Calculated properties

Within r²SCAN+rVV10, O2 on aminated monoclinic HfO2(001) bearing 3.8 nm⁻² bridging NH2 and 3.8 nm⁻² bridging OH (molecular adsorption, coverage 0.95 nm⁻²) (remark: the surface is metastable, as it has a lower form) is found to have an E_def(surface) of 0.00 eV, an adsorbate preparation energy of 0.00 eV, an interaction energy of the deformed adsorbate and surface of -0.21 eV, a nonlocal dispersion contribution to the adsorption energy of -0.13 eV, a change in zero-point energy upon adsorption of 0.02 eV and a highest harmonic wavenumber of the adsorbate of 1610 1/cm.